Calculated properties

Within DFT (r2SCAN), monoclinic CNNbZr₂ in No. 5 is found to have a ⟨d⟩ from the Nb site to its 4 NNs of 2.221 Å.
GeNbSi2C3Sn in Cm was studied in DFT (r2SCAN), where its ⟨d⟩ from the Nb site to its 4 NNs equals 2.291 Å.
monoclinic C₄Nb₃Zr₃ in No. 5 was studied in DFT (r2SCAN), where its ⟨d⟩ from the Nb site to its 4 NNs equals 2.250 Å.
NbSi3C3Sn in Pm was studied in DFT (r2SCAN), where its ⟨d⟩ from the Nb site to its 4 NNs equals 2.541 Å.